{"formula": "Ga6P3NSb2", "sg": "Cm", "xc": "r2SCAN", "volume [A^3/atom]": 21.0}
{"formula": "calcium hexafluorosilicate", "sg": "Fm-3m, No. 225", "xc": "LDA", "electron effective mass m* [m_0]": 0.64}
{"formula": "magnesium nitride", "sg": "R-3c, No. 167", "case": "uniaxial strain ∥ [0001]: +1%", "xc": "PBEsol", "volume [A^3/atom]": 12.1}
{"formula": "B2 nickel monoaluminide", "sg": "Pm-3m, No. 221", "case": "+4.5% [001]/[110] shear strain", "xc": "PET-OMAD-S (machine-learned potential)", "total energy per atom referenced to zero strain [meV/atom]": 8.386, "shear stress τ [GPa]": 5.123}
{"formula": "AlAs2B2GaP2", "sg": "Pm, No. 6", "xc": "HLE17", "electron effective mass m* [m_0]": 0.21}
{"formula": "GaNi4Sc", "sg": "Cmmm, No. 65", "xc": "BEEF-vdW", "volume [A^3/atom]": 13.6}
{"formula": "Hf3Pt2", "sg": "P-3m1", "xc": "HSE06", "calculated energy gap [eV]": 0.00}
{"formula": "AlAuS2", "sg": "Pccm, No. 49", "xc": "rev-vdW-DF2", "K0 [GPa]": 28}
{"formula": "Ag2Br6CaPb", "sg": "R3, No. 146", "xc": "PBEsol", "ΔEf [eV atom⁻¹]": -1.10}
{"formula": "AgAsSe", "sg": "Pnma, No. 62", "xc": "HSE06", "remark": "doubtful: it includes the strain energy of another functional's geometry", "ΔEf [eV atom⁻¹]": -0.13}
{"formula": "BaCd2O2S2Sr", "sg": "P3m1, No. 156", "xc": "r2SCAN", "lowest Γ-point phonon frequency excluding acoustic modes (imaginary reported as negative) [1/cm]": 50.03, "mean electronic dielectric constant ε∞": 4.508, "static refractive index n(0) averaged over directions": 2.123, "birefringence Δn (ne − no)": -0.142}
{"formula": "Ta2Nb2Pt", "sg": "Cm", "case": "+3.6% uniaxial strain along [010], other dimensions held", "xc": "BEEF-vdW", "density of states N(E) averaged over approximately EF ± 0.2 eV [states/eV per atom]": 0.866, "total energy per atom referenced to zero strain [meV/atom]": 17.36, "uniaxial stress σ (positive in tension) [GPa]": 8.743}
{"formula": "ordered Bi2Se0.5Te2.5", "sg": "C2/m, No. 12", "xc": "r2SCAN", "a [Å]": 19.50, "unit cell dimension b [Å]": 4.391, "c lattice constant [Å]": 8.677, "density [g/cm^3]": 7.124, "average nearest-neighbor distance [Å]": 2.954, "angle between the a and c axes of the conventional cell [deg]": 103.0}
{"formula": "GaBiO4", "sg": "Cmmm", "xc": "HSE06", "calculated energy gap [eV]": 1.09}
{"formula": "Cr2Rh9W", "sg": "P-3m1, No. 164", "xc": "PET-OMat-S (machine-learned potential)", "lowest Γ-point phonon frequency excluding acoustic modes (imaginary reported as negative) [1/cm]": 102.9}
{"formula": "GeSi4Sn", "sg": "P3m1, No. 156", "case": "uniaxial strain ∥ [0001]: +0.8%", "xc": "HSE06", "volume [A^3/atom]": 22.9}
{"formula": "D022 TaNi3", "sg": "I4/mmm", "case": "+1.2% biaxial strain in the (100) plane", "xc": "PET-OMat-S (machine-learned potential)", "lowest Γ-point phonon frequency excluding acoustic modes (imaginary reported as negative) [1/cm]": 151.5}
{"formula": "Ag2BaMgO8V2", "sg": "P-3, No. 147", "xc": "HLE16", "mean electronic dielectric constant ε∞": 3.483, "static refractive index n(0) averaged over directions": 1.866, "birefringence Δn (ne − no)": -0.033}
{"formula": "LaS6SbSn", "sg": "P312, No. 149", "xc": "PBEsol", "ΔEf [eV atom⁻¹]": -0.70}
{"formula": "CaGa2Bi2O7", "sg": "R32", "xc": "r²SCAN+D3(BJ)", "mean electronic dielectric constant ε∞": 3.750, "static refractive index n(0) averaged over directions": 1.937, "birefringence Δn (ne − no)": -0.171}
{"formula": "ZrTiPbO2", "sg": "Cmcm", "xc": "HSE06", "magnetization M [μB/atom]": 0.25}
{"formula": "ordered Mg0.5Cd0.5O", "sg": "R-3m, No. 166", "case": "+1% biaxial strain parallel to (0001)", "xc": "PBEsol", "volume [A^3/atom]": 11.3}
{"formula": "ordered In0.4Ga0.6N", "sg": "I-4m2, No. 119", "xc": "PET-MAD-S 1.6+D3(BJ) (machine-learned potential)", "K0 [GPa]": 170}
{"formula": "S5SeSnZr2", "sg": "P3m1, No. 156", "case": "P = 1 GPa", "xc": "rVV10", "lowest Γ-point phonon frequency excluding acoustic modes (imaginary reported as negative) [1/cm]": 27.41}